Computed values

formula, symmetry, case, theory, calculated energy band gap [eV], experimental value
Ga2In2Ba, I4/mmm, at p = 6 GPa, AM05, 0.00, -
AlGaB2P4, Amm2, -3% (001) biaxial strain, revM06, 2.22, -
Ti3MoRh2, P4/mmm, on the lattice of Ti3MoCu2, DFT-HSE06, 0.00, -
Ni3Si, P63/mmc, -, DFT-PBEsol, 0.00, "Ni3Si (Pm-3m): band gap = 0 eV (metallic, no gap)"
HfCaO3, R-3, -, PBE0+SOC, 7.39, -
InGeTe, C2/m, -, r²SCAN+rVV10+SOC, 0.00, -
GeSi5, P3m1, at p = 1.5 GPa, M11, 5.05, -
GaZn2Hf3, P-3m1, -, DFT-HSE06, 0.00, -
SnI3, C2/m, -, SOGGA11-X, 4.00, -
Al4SbAs3, P2_1, -, MS1, 0.48, -
Sn2GeSi, Pmm2, at p = 0.5 GPa, DFT-PBEsol, 0.00, -
SbI3Br2Cl6, P-1, at p = 4.5 GPa, DFT (LDA), 0.70, -
PdK2S3, C2/m, -, DFT-r2SCAN, 0.84, -
SnW3, Pm-3n, -, WC, 0.00, -
NbScLaNaO6, R3, -, GW (G₀W₀@HSE06), 6.26, -
TaS2, R-3m, "-2.4% [1-100] uniaxial strain, lateral dimensions fixed", HSE06+D3(BJ), 0.00, -